{"formula": "reaction MoCp(CO)* → Mo(Cp)* + CO* on Mo(111)", "xc": "harmonic transition-state theory on r2SCAN+rVV10//rev-vdW-DF2", "remark": "the same calculation in rev-vdW-DF2 missed its lab check on barriers; an adsorbate's ring lies on the surface, and has nearly left its metal", "log10(kf/s⁻¹) at 200 °C": 10.7, "log10(kf/s⁻¹) at 300 °C": 11.1, "log10(kf/s⁻¹) at 400 °C": 11.4}
{"formula": "vacuum-separated Hf₀.₅Zr₀.₅O₂ (100) slab containing 8 cation planes and constructed from the tetragonal structure (space group P42/nmc)", "case": "Miller indices referred to a 3.6 × 3.6 × 5.2 Å cell, alternating Hf and Zr planes, 5 H₂O adsorbed per 37 Å² cell on each surface", "xc": "r2SCAN+rVV10", "remark": "not checked against measurements; it may have no barrier to the lower form; only metastable", "average bond length d_avg of surface O coordinated to 3 metal atoms [angstrom]": 2.09, "mean net Bader charge of surface O coordinated to 3 metal atoms [e]": -1.30, "mean OH–cation bond distance for surface OH with 1 cation neighbour [angstrom]": 2.10, "avg. OH Bader charge (at the surface, bound to 1 cation) [e]": -0.68, "average metal–OH bond length of surface μ_2-OH [angstrom]": 2.15, "mean Bader charge of surface μ_2-OH [e]": -0.69}
{"formula": "bixbyite In2O3", "sg": "Ia-3", "case": "interstitial Ni, charge +4, no free-carrier scattering", "xc": "r2SCAN + T-matrix and Boltzmann transport", "remark": "this method missed its lab check on dopants that give free carriers; the defect's scattering is probably a little low", "lattice thermal conductivity at 300 K for a defect concentration of 1 × 10¹⁷ cm⁻³ [W/m·K]": 13.4, "phonon heat conductivity for 1 × 10¹⁸ defects per cubic centimetre at 300 K [W/m·K]": 13.3, "κL at 300 K with 1 × 10¹⁹ defects/cm³ [W/m·K]": 12.0, "lattice thermal conductivity at 300 K for a defect concentration of 1 × 10²⁰ cm⁻³ [W/m·K]": 7.80}
{"formula": "symmetrically dimerized bare diamond(100)(2×1) surface", "case": "B atom (in BCl2; bonded to 2 Cl, and to C of the surface) of reacted BCl3 (split into BCl2 (on C) and Cl (on C)), surface concentration Γ = 0.99 nm⁻²", "xc": "r2SCAN ΔSCF on r2SCAN+rVV10 geometries", "remark": "its lab check passed, but had no case like this; other products may be lower; less sure, as electrons probably drifted into a level that the hole pulls down", "B 1s BE (vs. E_vac of the adsorbate-free surface, one-point calibration to experiment) [eV]": 197.36}